Simulation summary

| compound | space group | case | theory | result |
|---|---|---|---|---|
| MgYGaSn | Pmmm | - | DFT-LDA | N(E) within ~0.2 eV of E<sub>F</sub> 0.418 states/eV per atom; mean carrier speed at the Fermi energy 6.747 10⁵ m/s |
| Ti<sub>4</sub>C<sub>5</sub> | I4/m | in the Ti<sub>4</sub>N<sub>5</sub> lattice | r²SCAN+SOC | N(E) within ~0.2 eV of E<sub>F</sub> 0.344 states/eV per atom |
| Ag3CuIn2 | Pm | +2.25% shear strain between [001] and [010] | vdW-DF3-opt1 | N(E) within ~0.2 eV of E<sub>F</sub> 0.267 states/eV per atom; E(ε) − E(0) 1.072 meV per atom; shear stress component 0.770 GPa |
| TiIrCu | Cmcm | - | hybrid DFT (HSE06) | N(E) within ~0.2 eV of E<sub>F</sub> 0.192 states/eV per atom |
| Nb<sub>2</sub>RuMo | Pmmm | - | DFT-LDA | N(E) within ~0.2 eV of E<sub>F</sub> 0.744 states/eV per atom; mean carrier speed at the Fermi energy 4.258 10⁵ m/s |
| LaScNi<sub>2</sub>Al<sub>2</sub> | P-3m1 | - | WC | N(E) within ~0.2 eV of E<sub>F</sub> 0.894 states/eV per atom |
| MoNiGa | P-62m | - | AM05 | N(E) within ~0.2 eV of E<sub>F</sub> 1.222 states/eV per atom |
| Ti<sub>3</sub>Cu<sub>2</sub> | I4/mmm | pressure: 2 GPa | HSE03 | N(E) within ~0.2 eV of E<sub>F</sub> 0.829 states/eV per atom |
| Ca<sub>2</sub>N<sub>2</sub>F | C2/c | (001) in-plane biaxial strain of -2% | hybrid DFT (HSE06) | N(E) within ~0.2 eV of E<sub>F</sub> 0.151 states/eV per atom; E(ε) − E(0) 4.730 meV per atom; avg. in-plane stress (+ = tension) -2.552 GPa |
| MoAs (molybdenum monoarsenide) | P-6m2 | in the MoP lattice | MS2 | N(E) within ~0.2 eV of E<sub>F</sub> 0.380 states/eV per atom; mean carrier speed at the Fermi energy 6.176 10⁵ m/s |
| Ba<sub>2</sub>CaNbO<sub>6</sub> | C2/m | - | DFT (r2SCAN) | N(E) within ~0.2 eV of E<sub>F</sub> 0.927 states/eV per atom |
| MgCuSi | P4/nmm | - | DFT-LDA | N(E) within ~0.2 eV of E<sub>F</sub> 0.275 states/eV per atom |